Computed values

compound  case  theory  result
otherwise passivated Si(001)-(2×1):Cl surface  reaction SiH2Br2(g) → SiH2Br* + Br* (dissociative adsorption) at the two atoms of one dimer (bare Si and bare Si), in-plane supercell area of 2.36 nm²  r2SCAN+rVV10  Si-Si distance at the transition state (a bond that the reaction forms) 2.88 Å; Br-Si distance at the transition state (a bond that the reaction forms) 2.41 Å; Si-Br distance at the transition state (a bond that the reaction breaks) 2.41 Å
otherwise hydrogen-terminated silicon (001)-(2×1) with one germanium atom in the nearest equivalent top site not bonded to the reaction site  reaction Si2H6(g) → SiH3* + SiH3* (dissociative adsorption) at the two atoms of one dimer (bare Si and bare Si), A = 2.36 nm² per surface cell  r2SCAN+rVV10  Si-Si distance at the transition state (a bond that the reaction forms, shorter of two) 2.83 Å; Si-Si distance at the transition state (a bond that the reaction forms, longer of two) 3.29 Å; Si-Si distance at the transition state (a bond that the reaction breaks) 2.45 Å; lower bound on the transition state's imaginary frequency 124 cm-1